Calculated properties

crystal & symmetry & system & method & remark & result \\
\hline
amorphous-phase Ga$_2$O$_3$ & - & O atom (neighbours Ga at 1.90 Å (which has 3 O), Ga at 1.99 Å (6 O), Ga at 2.01 Å (4 O), Ga at 2.24 Å (5 O); 2.77 Å from the defect) at an O vacancy holding one H (charge 0; as H on metal; the missing O was bonded to 3 Ga; nearest metals Ga at 2.0 Å, Ga at 2.1 Å, Ga at 2.1 Å, Ga at 3.0 Å and Ga at 3.2 Å) & LAK on r2SCAN geometries & not checked against measurements; a learned potential made the glass; this form is never the stable one in HSE06 & isotropic ¹⁷O hyperfine constant a$_{iso}$ -60.2 MHz; principal ¹⁷O hyperfine coupling constant of smallest magnitude -48.2 MHz; intermediate-magnitude ¹⁷O A-tensor principal component -48.6 MHz; ¹⁷O hyperfine tensor eigenvalue of greatest magnitude -83.7 MHz \\
Sn_Ga near the a-HfO$_2$/a-InGa$_3$Zn$_2$O$_8$ interface & - & 2.6 Å into the amorphous InGa3Zn2O8 from interface 1, at a site bonded to 4 O, Fermi level at the VBM of amorphous InGa3Zn2O8, against grey Sn and α-Ga & DFT-HSE06 & one site in one model; a hybrid's energy for a metal is a doubtful reference; not checked against measurements & defect formation energy E$_f$ for q = +1 -0.87 eV \\
Si$_2$Cl$_6$ on Si-terminated PtSi(011) (cell axes b < a < c) pre-covered with 5.7 Cl/nm² & - & periodic surface cell of 1.58 square nanometres & optB88-vdW//rev-vdW-DF2 & the same calculation in rev-vdW-DF2 missed its lab check on clean surfaces; the surface itself rearranges & ΔE$_{ads}$ (negative for stable adsorption) -0.49 eV; coverage-induced change in adsorption energy from the clean surface (positive if weaker) 0.18 eV \\
AlN(10$\bar{1}$0) with NH$_2$ and H coadsorbed one per site on all first-layer Al and N atoms respectively & - & band of the symmetric N-H stretch of hydrogen-bonded NH2 bonded to Al (2 modes per cell) at the reacting site after the step N-H* + N-Hf(NH2)3* → (N)2Hf(NH2)2* + NH3 (earlier: HfCl4 binds at N-H and loses Cl as HCl, then NH3 replaces the grafted group's Cl with NH2, releasing HCl (three times)), slab model with a cell area of 0.9 nm² & DFT-PBEsol & the product may have lower forms & bond length averaged over the stretching bonds 1.027 Å \\
ordered In$_{0.25}$Al$_{0.75}$P & P$\bar{4}$3m, No. 215 & niobium incorporated on the aluminum sublattice (Nb$_{Al}$), alloy with an ordered atomic arrangement & r2SCAN with HSE06 band edges & - & highest stable charge q 2 e \\
ScAl7N8 & Cm & Ir on Sc's site, an ordered alloy & r2SCAN with HSE06 band edges & spin-orbit coupling matters here, and is left out; less sure for a partly filled d or f shell; the host's gap may be too narrow & (+2/+1) CTL above the VBM 1.99 eV; (+2/+1) CTL below the CBM 3.36 eV; (+1/0) CTL above the VBM 2.73 eV; (+1/0) CTL below the CBM 2.62 eV; (0/−1) CTL above the VBM 3.40 eV; (0/−1) CTL below the CBM 1.95 eV \\
reaction acac* → CH3C(CH)O* + CH3CO* on Ir(100) & - & acac: acetylacetonate & optB88-vdW//rev-vdW-DF2 & the same calculation in rev-vdW-DF2 missed its lab check & reaction barrier measured from the adsorbed reactant 0.41 eV \\
titanium disilicide (TiSi$_2$) & Cmcm, No. 63 & silver diffusing by the vacancy mechanism, Si-site substitution plus Si vacancy, a < c < b cell convention & PBEsol on r2SCAN geometries & not checked against measurements & solute–vacancy binding energy (positive = attractive) -0.18 eV \\